First-principles data

Formula	Symmetry	Method	Result	experiment
tetragonal LiIn2BiSe2	I-4m2	r2SCAN	B_0 34 GPa	-
monoclinic InGa3N3Sb	Cm	r2SCAN	a-axis length 15.10 Å; unit-cell parameter b 3.408 Å; unit-cell parameter c 6.316 Å; density ρ 5.417 g/cm^3; mean distance to the closest neighbouring atom 2.021 Å; ∠(a, c) of the conventional cell 113.1 degrees	-
rhombohedral CsSrCaO6I	R3	PBEsol	volume 17 Å³/atom	-
rhombohedral AgCl	R3m	LDA	calculated bandgap energy 0.9 eV	AgCl (Fm-3m): band gap 3.2 eV (298 K)